NaZnPO4 (#63)
functional: DFT (PBEsol)
energy of formation: -2.08 eV per atom

KNbO2 (#194)
functional: hybrid DFT (HSE06)
energy of formation: -2.15 eV per atom

Cs2AgAuCl6 (#15)
functional: r²SCAN+rVV10
energy of formation: -1.29 eV per atom

GdLuAl6 (#225)
functional: DFT (r2SCAN)
energy of formation: -0.43 eV per atom